According to HSE06, ZrCuAl (Imma, No. 74) has a net magnetic moment μ of 0.39 Bohr magnetons per atom. At the AM05 level, CsO2I (C2/c, No. 15) (remark: doubtful) shows a conduction-band effective mass of 1.77 m_e.